- atomic O adsorbed on Ru(10-15) precovered with 1.8 (EtCp) per nm², 1.69 nm² cell: rev-vdW-DF2 closest O(ads)–Ru(surf) contact 1.90 angstrom